Crystal  System  Theory  Remark  Log10 of the uptake rate on W(110) over that on ZrO2 (150 °C)  Log10 of the uptake rate on W(110) over that on ZrO2 (250 °C)  Log10 of the uptake rate on W(110) over that on ZrO2 (350 °C)
bare W(110) versus hydroxylated monoclinic ZrO$_2$($\bar{1}$11), with 4.5 bridging OH per nm²  initial uptake of tetrakis(dimethylamido)hafnium after the inhibitor 3-hexyne (100 Pa; a full layer wherever it stays), precursor gas at 10 Pa  transition-state theory on optB88-vdW//r²SCAN+rVV10 (no better than guessing on published processes)  r2SCAN+rVV10 missed its lab check on sticking probabilities; first steps on ideal surfaces, not a film's selectivity; this approach missed its lab check on selectivity; uptake on W(110) is rough; uptake on ZrO2 is rough  -20.1  -18.3  -17.1